Simulation summary

[Boltzmann equation in PET-OMat (on a structure that the potential relaxed and DFT didn't)] cubic cesium protactinium sulfide CsPaS3 (Pm-3m, No. 221), temperature: 300: mean lattice thermal conductivity κL at 300 K (BTE, machine learning potential) = 2.80 W m-1 K-1, phonon thermal conductivity in the direction of highest conductivity at 300 K from Boltzmann transport calculations with an ML potential = 2.80 W m-1 K-1, smallest principal value of the MLIP-based BTE lattice thermal conductivity tensor at 300 K = 2.80 W m-1 K-1, ratio of κL along the most conductive direction to that along the least conductive at 300 K (Boltzmann transport, ML interatomic potential) = 1.00, κL,avg (300 K, isotopically pure, BTE, MLIP) = 2.80 W m-1 K-1, phonon ⟨Γ/ω⟩ at 300 K (MLIP, BTE) = 3.2 %